Calculated properties

crystal	space group	case	method	remark	result
rhombohedral Cd3ZnSeTe3	R3m	-0.75% biaxial strain in the (10-10) plane	r2SCAN+D3(BJ)-ATM	-	calculated smallest valence-to-conduction band gap at the same k-point 0.909 eV
monoclinic Be2HF3	C2	-	RPA@r2SCAN	-	mixing enthalpy with respect to I-42d BeH2 and I-42d BeF2 29.20 meV/atom
monoclinic HgZn3S2Se2	Pm	+2% uniaxial strain along [100]	MACE-MPA-0 (machine-learned potential)	-	strain energy per atom 2.713 meV/atom; stress along the uniaxial loading direction (positive for tension) 1.846 GPa
MgBeGe2P4	I-4	-3.6% biaxial strain in the (001) plane, other dimensions held	r2SCANh	-	calculated smallest valence-to-conduction band gap at the same k-point 1.993 eV; strain energy per atom 31.55 meV/atom; mean in-plane normal stress in the tension-positive convention -7.721 GPa
trigonal InAl2SbAs2	P3m1	-	LDA	-	E_f -0.25 eV/atom
Cd3Mn2SeTe4	I-4m2	-	r2SCAN+rVV10	not the ground state; doubtful	effective mass of electrons 0.09 mₑ
tetragonal RbMg4P2As	P4/mmm	-	WC	-	calculated smallest valence-to-conduction band gap at the same k-point 1.421 eV
orthorhombic TiNb2B4	Immm	-	HSE06	-	E_f -1.01 eV/atom
trigonal La2YO3	P-3m1	+2.4% biaxial strain in the (0001) plane, other dimensions held	HSE06	-	density of states N(E) averaged over approximately EF ± 0.2 eV 0.419 states/eV per atom; strain energy per atom 15.69 meV/atom; mean in-plane normal stress in the tension-positive convention 6.405 GPa
ErMnNi4	F-43m	-	PBEsol	-	E_f -0.22 eV/atom
trigonal HfTiSe2Te2	P-3m1	+1.5% uniaxial strain along [11-20]	rVV10	-	lowest optical-branch frequency at the BZ center (negative for an imaginary mode) 26.34 cm-1
trigonal HgCd2Zn3Te6	P3m1	-	PBEsol	-	lowest optical-branch frequency at the BZ center (negative for an imaginary mode) 17.69 cm-1